Benchmark for NdFe4Al8 (I4/mmm)

Lattice constant c. Calculations give 4.964 Å with DFT (PBEsol) and 5.037 Å with DFT (PBE). Measurements give 5.04 Å (ThMn12 type, X-ray diffraction).

Lattice constant a. Calculations give 8.78 Å with DFT (PBE) and 8.653 Å with DFT (PBEsol). Experiment gives 8.78 Å (ThMn12 type, X-ray diffraction).